1. CCHCH2O* on Pt(111): rev-vdW-DF2 minimum adsorbate–surface C–Pt distance 1.97 Å, minimum adsorbate–surface O–Pt distance 2.01 Å, d_max(C-C) within the adsorbate 1.52 Å, longest C-H bond length in the adsorbate 1.11 Å, d(C–O) in the adsorbate 1.40 Å